formula & space group & case & method & lattice constant a [Å] & lattice constant c [Å] & mean distance from the doped site to its 4 nearest neighbours [Å] & change in volume per atom [%] \\
\hline
Ca$_2$RuIr$_3$Si$_4$ & P$\bar{4}$m2, tetragonal & Fe on the Ru site (Fe$_\text{Ru}$), 1 in 4 & r2SCAN & 4.137 & 9.735 & 2.327 & -0.608 \\